{"formula": "MgZnSe2", "sg": "P3m1", "case": "+2.4% biaxial strain in the (0001) plane", "xc": "GGA-PBE", "static dielectric constant": 9.6}
{"formula": "wurtzite AlSb", "sg": "P63mc", "case": "-0.75% biaxial strain in the (10-10) plane", "xc": "GGA-PBEsol", "remark": "doubtful", "static dielectric constant": 12.9, "experiment": "unstrained AlSb (zincblende, F-43m): static permittivity 11"}
{"formula": "ordered KCl0.5Br0.5", "sg": "P4/mmm, no. 123", "case": "P = 3 GPa", "xc": "GGA-PBE", "static dielectric constant": 4.6}
{"formula": "YTOS (Y2Ti2O5S2)", "sg": "I4/mmm, no. 139", "case": "P = 8 GPa", "xc": "GGA-PBEsol", "remark": "doubtful", "static dielectric constant": 25.4}
{"formula": "PtPdCl4", "sg": "Pc, no. 7", "xc": "GGA-PBEsol", "remark": "doubtful", "static dielectric constant": 6.8}
{"formula": "alpha-quartz silica", "case": "+2% uniaxial strain parallel to [0001]", "xc": "GGA-PBEsol", "static dielectric constant": 4.6, "experiment": "unstrained SiO2 (quartz, P3121): static permittivity 4.5 (approximate)"}
{"formula": "cubic cesium hexafluoroaluminate", "case": "-1% uniaxial strain parallel to [111]", "xc": "GGA-PBEsol", "static dielectric constant": 12.1}
{"formula": "C", "sg": "Fd-3m", "case": "+0.5% biaxial strain in the (111) plane", "xc": "GGA-PBEsol", "static dielectric constant": 5.9, "experiment": "unstrained C (diamond, Fd-3m): static permittivity 5.7 (dc)"}
{"formula": "TiAsCl", "sg": "P3m1", "xc": "PBE+D3(BJ)", "remark": "doubtful", "static dielectric constant": 45.4}
{"formula": "ordered Ge0.5Si0.5O2", "sg": "F-43m, no. 216", "case": "in the ZrSiO4 lattice", "xc": "GGA-PBE", "remark": "doubtful", "static dielectric constant": 6.3}
{"formula": "W3S5Se", "sg": "Cm", "case": "+2% biaxial strain in the (001) plane", "xc": "PBE+D3(BJ)", "remark": "doubtful", "static dielectric constant": 12.5}
{"formula": "ilmenite-type lithium niobate", "xc": "GGA-PBEsol", "static dielectric constant": 21.7, "experiment": "LiNbO3 (R3c): static permittivity 28 (single crystal, along polar axis)"}
{"formula": "rock-salt sodium bromide", "sg": "Fm-3m, no. 225", "case": "-3.6% biaxial (001) strain at constant perpendicular cell length", "xc": "AM05", "static dielectric constant": 6.2, "experiment": "unstrained NaBr (Fm-3m): static permittivity 6.298 (300 K)"}
{"formula": "scandium tantalate (ScTaO4)", "sg": "Cmmm, no. 65", "case": "(100) biaxial strain, ε = -3%", "xc": "GGA-PBEsol", "static dielectric constant": 36.3}
{"formula": "Ba2PbTiO6", "sg": "Fm-3m", "xc": "GGA-PBE", "static dielectric constant": 62.7}
{"formula": "ZnCdMgO3", "sg": "P3m1, no. 156", "case": "+2% biaxial (11-20) strain at constant perpendicular cell length", "xc": "GGA-PBEsol", "remark": "doubtful", "static dielectric constant": 23.2}
{"formula": "GaCu2ScO4", "sg": "C2/m, no. 12", "case": "in the ScCu2InO4 lattice", "xc": "GGA-PBEsol", "remark": "doubtful", "static dielectric constant": 17.8}
{"formula": "Al2PAs", "sg": "R3m", "case": "-1.2% biaxial strain in the (0001) plane", "xc": "GGA-PBEsol", "static dielectric constant": 10.9}
{"formula": "SnGe2Si3N8", "sg": "Pm, no. 6", "case": "-2% uniaxial strain parallel to [001]", "xc": "GGA-PBE", "static dielectric constant": 10.3}
{"formula": "Ga2InLuO6", "sg": "P-3m1, no. 164", "case": "in the ScInGa2O6 lattice", "xc": "GGA-PBEsol", "static dielectric constant": 14.4}
{"formula": "Tl2As2SnS6", "sg": "P-3, no. 147", "xc": "GGA-PBEsol", "remark": "doubtful", "static dielectric constant": 18.8}
{"formula": "CdSr3F8", "sg": "Pm-3m, no. 221", "xc": "GGA-PBE", "static dielectric constant": 8.6}
{"formula": "zinc telluride (ZnTe)", "sg": "F-43m, no. 216", "case": "-1.5% uniaxial strain parallel to [110]", "xc": "GGA-PBE", "remark": "doubtful", "static dielectric constant": 12.0, "experiment": "unstrained ZnTe (cubic, F-43m): static permittivity 10.4 (300 K)"}
{"formula": "hieratite (potassium hexafluorosilicate)", "case": "[111] axis strained by +3%, remaining dimensions unchanged", "xc": "GGA-PBEsol", "static dielectric constant": 6.9}
{"formula": "PtSnS4", "sg": "P2/m, no. 10", "xc": "PBE+D3(BJ)", "remark": "doubtful", "static dielectric constant": 17.1}
{"formula": "rhombohedral perovskite lanthanum aluminate", "case": "P = 6 GPa", "xc": "GGA-PBEsol", "static dielectric constant": 24.1, "experiment": "LaAlO3 (perovskite, R-3c) at ambient pressure: static permittivity 23 (ceramic, at microwave frequency)"}
{"formula": "RbH2PO3Te", "sg": "Cm", "case": "on the lattice of KH2PO3Te", "xc": "GGA-PBEsol", "static dielectric constant": 6.5}
{"formula": "half-Heusler BiCoZr", "case": "-0.5% uniaxial strain parallel to [001]", "xc": "GGA-PBEsol", "static dielectric constant": 29.1}
{"formula": "w-boron nitride", "sg": "P6_3mc, no. 186", "xc": "r²SCAN", "static dielectric constant": 6.9, "experiment": "BN (cubic): static permittivity 7.1 (polycrystal, 298 K, hot-pressed compact of crystallites, infrared reflectivity oscillator analysis)"}
{"formula": "ordered Ga0.5Al0.5As", "sg": "P3m1, no. 156", "case": "in the GaAlP2 lattice", "xc": "GGA-PBEsol", "remark": "doubtful", "static dielectric constant": 11.9}
{"formula": "ordered Ge1.5Si1.5N4", "sg": "P-6, no. 174", "case": "-1% uniaxial strain parallel to [0001]", "xc": "GGA-PBEsol", "static dielectric constant": 9.2}
{"formula": "AlGaSc3N5", "sg": "R3m, no. 160", "xc": "GGA-PBE", "static dielectric constant": 43.7}